Computed values

Compound; Space group; Functional; Remark; Computed VBM–CBM gap [eV]; experiment
stannite Cu₂CdSiTe₄; -; r2SCANh; -; 1.32; -
YTiSbO6; P312; HSE06; -; 4.64; -
LiSr4B3N6; Im-3m; r2SCAN+rVV10; -; 2.55; -
Nd₃CuSiS₇; No. 173; HSE06; 4f levels left out; 2.51; -
In₂Te₂S; No. 160; HSE06; -; 1.34; -
lithium hafnate; No. 65; G0W0 with spin-orbit coupling; -; 6.64; -
Bi10Se3; R-3m; HSE06; -; 0.00; -
As₂SeS₂; No. 166; HSE06+D3; -; 1.18; As2SeS2 (amorphous): optical gap 1.79 eV (298 K, photon energy where absorption coefficient is about 8 cm-1, optical transmission)